DFT results

C20H31N8O11V3Zn2 (P1, triclinic) by r²SCAN+rVV10 → electron effective mass along the a axis 2.0 m0
K2SrCdP2 (Pmc21) by r²SCAN+rVV10 → electron effective mass along the a axis 0.14 m0, c-axis electron effective mass 0.22 m0, conduction-band effective mass along b 0.26 m0
ScNaP2S6 (Fdd2, orthorhombic) by r²SCAN → c-axis electron effective mass 1.6 m0, electron effective mass along the a axis 3.8 m0, conduction-band effective mass along b 18 m0
Na5Ca2AlP4O16 (Cc, monoclinic) by r²SCAN → electron effective mass at 9° from the c axis 0.51 m0, conduction-band effective mass along b 0.52 m0, effective mass of electrons at an angle of 9° to the normal of the (100) plane 0.55 m0
RbSbO2 (C2/c) by r²SCAN → conduction-band effective mass along b 0.66 m0, [10−1]-direction electron mass 0.90 m0, effective electron mass at 22° to the ab-plane normal 1.8 m0
FeCaTl2F6 (I4/mmm, tetragonal) by r²SCAN+U → in-plane electron effective mass m*_ab 0.57 m0, c-axis electron effective mass 0.34 m0
Ca2VF8 (C2/m) by r²SCAN+U → electron effective mass at 2° from the c axis 12 m0, effective mass of electrons at an angle of 2° to the normal of the (100) plane 27 m0, conduction-band effective mass along b 40 m0
GdLiPo2 (R-3m, rhombohedral) by r²SCAN+rVV10 → in-plane electron effective mass m*_ab 0.41 m0, c-axis electron effective mass 0.59 m0